At the HSE06 on r2SCAN+rVV10 geometries level, the P21/c monoclinic phase of Hf0.5Zr0.5O2 with Sr dopants at 9.38% of cation sites and charge-neutralizing O vacancies at 4.69% of sites (no applied stress, one SQS realization with cell contents Zr15Hf14Sr3O61) (remark: not checked against measurements) shows a computed E_g (counting any defect levels) of 5.0 eV.

According to HSE06 on r2SCAN+rVV10 geometries, ZrO2:Y (Pca2₁, 6.25% cation-site substitution, 1.56% of O sites vacant for charge balance) ((001) film under +1% biaxial strain, one quasirandom Zr30Y2O63 supercell, lowest of the unconstrained polarization-reversal paths found, 32 f.u. reversed) has a computed E_g (at the transition state) of 5.2 eV.

According to DFT-HSE06, Lu-doped wurtzite GaN with Lu on 4.17% of cation sites (no applied stress, one SQS realization with cell contents Ga46Lu2N48) (remark: this method missed its lab check) has a computed E_g (counting any defect levels) of 3.2 eV.

According to DFT-PBEsol, bismuth- and fluorine-doped TiO2 anatase (1 Bi in place of titanium and 1 F in place of oxygen in 8 formula units) (most stable configuration found, fully relaxed cell, P1 symmetry) (remark: not checked against measurements; functionals give different space groups) has a computed E_g of 1.6 eV.

At the r2SCAN+rVV10 level, wurtzite GaN with Sc on 45.8% of the cation sites (stress-free, one quasi-random Ga26Sc22N48 cell) (remark: the same calculation in HSE06 missed its lab check) shows a computed E_g (counting any defect levels) of 3.1 eV.

According to HSE06 on r2SCAN+rVV10 geometries, wurtzite Al0.67Sc0.33N with Mg on 6.25% of the cation sites and compensating vacancies on 2.08% of the N sites (stress-free, one quasi-random Al29Sc16Mg3N47 cell) (remark: this method missed its lab check) has a computed E_g (counting any defect levels) of 2.5 eV.

According to HSE06 on r2SCAN+rVV10 geometries, zinc-blende GaN with charge-compensating vacancies on 2.08% of the cation sublattice and 2.08% of the N sublattice (relaxed lattice, Ga47N47 simulation cell) (remark: this method missed its lab check; a structure wasn't relaxed in its final electronic state) has a computed E_g (counting any defect levels) of 0.7 eV.

At the DFT (LDA) level, layered hexagonal (held flat) AlN with Y on 16.7% of the cation sites (clamped to the wurtzite phase's (0001) plane at 0% biaxial strain, one quasi-random Al40Y8N48 cell) (remark: the same calculation in HSE06 missed its lab check) shows a computed E_g (counting any defect levels) of 2.0 eV.

At the HSE06 on r2SCAN+rVV10 geometries level, polar orthorhombic (Pca21) HfO2 with Sr on 3.12% of the cation sites and compensating vacancies on 1.56% of the O sites ((111) film at -1% biaxial strain, one quasi-random Hf31SrO63 cell) (remark: not checked against measurements) shows a computed E_g (counting any defect levels) of 5.3 eV.

According to DFT (LDA), Mg/Si co-substituted wurtzite GaN with cation-site fractions of 16.7% Mg and 16.7% Si (no applied stress, one SQS realization with cell contents Ga32Mg8Si8N48) (remark: the same calculation in HSE06 missed its lab check) has a computed E_g (counting any defect levels) of 1.8 eV.

At the DFT-r2SCAN level, the P21/c monoclinic phase of Hf0.5Zr0.5O2 with Lu dopants at 18.8% of cation sites and charge-neutralizing O vacancies at 4.69% of sites (no applied stress, one SQS realization with cell contents Hf13Zr13Lu6O61) (remark: not checked against measurements; the monoclinic phase is strongly distorted) shows a computed E_g (counting any defect levels) of 4.1 eV.

At the HSE06 on r2SCAN+rVV10 geometries level, CaTiO3 perovskite ((110) film at +2% biaxial strain, space group Pna21) (remark: not checked against measurements) shows a computed E_g of 4.2 eV.

At the HSE06 on r2SCAN+rVV10 geometries level, tetragonal (P42/nmc) Hf0.75Zr0.25O2 with uncompensated O vacancies on 3.12% of the O sites (no applied stress, one SQS realization with cell contents Hf24Zr8O62) (remark: not checked against measurements) shows a computed E_g (counting any defect levels) of 1.7 eV.

At the DFT-HSE06 level, wurtzite BeO with Mg on 4.17% of the cation sites (stress-free, one quasi-random Be46Mg2O48 cell) (remark: this method missed its lab check) shows a computed E_g (counting any defect levels) of 9.2 eV.

At the DFT (LDA) level, In-doped wurtzite Al0.67Sc0.33N with In on 4.17% of cation sites (no applied stress, one SQS realization with cell contents Al30Sc16In2N48) (remark: the same calculation in HSE06 missed its lab check) shows a computed E_g (counting any defect levels) of 3.2 eV.

According to r2SCAN+rVV10, Al0.83Sc0.17N in the flat-layer P6_3/mmc-type hexagonal structure (planarity imposed), 2.08% of cation sites occupied by Gd (no applied stress, one SQS realization with cell contents Al39Sc8GdN48) (remark: the same calculation in HSE06 missed its lab check; 4f levels left out) has a computed E_g (counting any defect levels) of 2.5 eV.

According to DFT (LDA), Nb,N-codoped t-Hf0.5Zr0.5O2 (P42/nmc) with 12.5% Nb on the cation sublattice and 6.25% N on the anion sublattice (no applied stress, one SQS realization with cell contents Hf14Zr14Nb4O60N4) (remark: not checked against measurements) has a computed E_g (counting any defect levels) of 3.0 eV.

At the r2SCAN+rVV10 level, polar orthorhombic (Pca21) Hf0.5Zr0.5O2 ((111) film at -3% biaxial strain, one quasi-random Hf16Zr16O64 cell) (remark: not checked against measurements) shows a computed E_g of 4.6 eV.

At the HSE06 on r2SCAN+rVV10 geometries level, TiO2 (brookite, 16 f.u.) with Y-for-Ti substitution (×2) and O vacancy (×1) (most stable configuration found, fully relaxed cell, P1 symmetry) (remark: not checked against measurements; the brookite cell is partly reconstructed; the brookite cell's phonons weren't tested) shows a computed E_g of 4.3 eV.

According to DD-PBE0 on r2SCAN+rVV10 geometries, PbTiO3 perovskite ((001) film at +1% biaxial strain, space group Amm2) (remark: not checked against measurements) has a computed E_g of 3.0 eV.

At the DFT-HSE06 level, m-phase Hf0.5Zr0.5O2 (P21/c) containing aluminum at 3.12% and tantalum at 3.12% of all cations (no applied stress, one SQS realization with cell contents Hf15Zr15AlTaO64) (remark: not checked against measurements) shows a computed E_g (counting any defect levels) of 5.2 eV.

At the HSE06 on r2SCAN+rVV10 geometries level, polar orthorhombic (Pca21) ZrO2 with Si on 6.25% of the cation sites ((111) film at -1% biaxial strain, one quasi-random Zr30Si2O64 cell, lowest unconstrained path found for polarization reversal in 32 formula units) shows a computed E_g (at the transition state) of 5.5 eV.

At the DFT (LDA) level, tetragonal (P42/nmc) HfO2 with uncompensated vacancies on 3.12% of the O sites (clamped to the polar phase's (111) plane at +2% biaxial strain, in its own lowest orientation, Hf32O62 cell) (remark: not checked against measurements; the tetragonal cell is distorted, and is tetragonal only on average) shows a computed E_g (counting any defect levels) of 1.1 eV.

At the r2SCAN+rVV10 level, the 180° domain wall on (100) in polar orthorhombic (Pca21) Hf0.5Zr0.5O2 (with the tetragonal pattern kept and the polar layers in register, cations ordered in planes that alternate along c, at +2% biaxial strain across the polar axis) (remark: not checked against measurements) shows a computed E_g (of a single domain, on the supercell's k-mesh) of 4.5 eV, a computed E_g (with the walls, on the supercell's k-mesh) of 4.3 eV, a VBM energy measured from the VBM of a single domain of 0.15 eV and a change in conduction band minimum from the single-domain value of -0.08 eV.